Computed values

K2SiTeO6 (R3) | DFT-r2SCAN | cell volume per atom: 13.5 Å3/atom